When MnAs3O9 [C222_1] is calculated with r2SCAN+U shifted to the HSE06 gap, the refractive index at 589 nm (along a) is 2.11, the refractive index at 589 nm (along b) is 2.14 and the refractive index at 589 nm (along c) is 1.88.

When Ba2SrS3 [P-3m1] is calculated with r2SCAN+rVV10, the elastic constant (C11) is 84.0 GPa, the elastic constant (C12) is 26.3 GPa, the elastic constant (C13) is 35.1 GPa, the elastic constant (C33) is 78.2 GPa, the elastic constant (C44) is 38.4 GPa and the elastic constant (C14) is 12.2 GPa.

When TlAgFe2Cl8 [R-3] is calculated with r2SCAN+U+rVV10, the Curie Weiss temperature is -26 K.

We ran r2SCAN+rVV10 shifted to the HSE06 gap on KAg2PSe3S [Cm] and found that its calculated onset above band gap is 1.18 eV, its onset of direct absorption at 10 per μm is 3.04 eV, its direct absorption at 589 nm is 0.018 per μm and its efficiency of an ideal solar cell 0.5 μm thick by direct absorption is 5.4 %.

When ScCoRh2B [P4/mmm] is calculated with r²SCAN, the interband ε2 (3 eV) is 16 and the interband ε2 (5 eV) is 9.4.

When Mg4PtAg2 [R-3m] is calculated with r²SCAN, the colour CIELAB (L*) is 88, the colour CIELAB (a*) is -1, the colour CIELAB (b*) is 3 and the colour CIELAB (C*) is 3.

We ran r²SCAN on Sc4BiSe2 [Cmcm] and found that its shear modulus is 33.7 GPa, its Young's modulus is 88.3 GPa, its Poisson ratio is 0.31, its density is 5.71 g/cm³, its hydrostatic bulk modulus is 77.8 GPa and its universal anisotropy index is 0.74.

We ran r²SCAN on Mg4Pd3Cu [R-3m] and found that its volume is 16 Å³/atom.